{"compound": "Ga4PtIr3", "space_group": "P4/mmm", "system": "neutral Ga antisite on the Pt site (GaPt), 32-atom cell, from the pure elements", "method": "PBEsol", "formation energy E_f [eV]": 1.88}
{"compound": "CuAu2Ta", "space_group": "P4/mmm", "system": "neutral Au antisite on the Ta site (AuTa), 32-atom cell, from the pure elements", "method": "r2SCAN", "formation energy E_f [eV]": 0.82}
{"compound": "Ir3Ta2Mg2", "space_group": "R-3m", "system": "neutral Ir vacancy (VIr) (14-fold site), 28-atom cell, from the pure elements", "method": "PBEsol", "formation energy E_f [eV]": 1.72}
{"compound": "KH3Cu2P2O8F2", "space_group": "C2/m", "system": "neutral H vacancy (VH) (1-fold site), 36-atom cell, from the pure elements", "method": "SCAN+rVV10", "remark": "doubtful: it includes the strain energy of another functional's geometry", "formation energy E_f [eV]": 2.12}
{"compound": "Rb2MgMnF6", "space_group": "P4/mmm", "system": "neutral Mn interstitial, 30-atom cell, from the pure elements", "method": "r²SCAN+rVV10", "remark": "not the ground state", "formation energy E_f [eV]": 6.58}
{"compound": "Pb5S2Se2Te", "space_group": "Cm", "system": "neutral Li interstitial, 30-atom cell, from the pure elements", "method": "PET-MAD-S 1.6 (machine-learned potential)", "formation energy E_f [eV]": -0.70}
{"compound": "PbSnS2", "space_group": "P-1", "system": "neutral Sn vacancy, 32-atom cell, from the pure elements", "method": "vdW-DF2", "remark": "doubtful: it includes the strain energy of another functional's geometry", "formation energy E_f [eV]": 1.35}
{"compound": "Zn7S6Te", "space_group": "R3m", "system": "neutral S vacancy (VS) (site 3 of 6), 42-atom cell, from the pure elements", "method": "PBEsol", "formation energy E_f [eV]": 3.81}